Calculated properties

According to r²SCAN+rVV10, Fe_Hf in tetragonal hafnium silicide Hf2Si (space group I4/mcm, no. 140) (on 1 of 16 sublattice sites) has a substitution energy E_sub of 2.27 eV. At the r2SCAN meta-GGA level, Ti substituting for Sn (site 1 of 2) in Sn6AsTe3S2 (space group C2/m) (1 in 18) (remark: doubtful: it includes the strain energy of another functional's geometry) shows a substitution energy E_sub of -2.00 eV.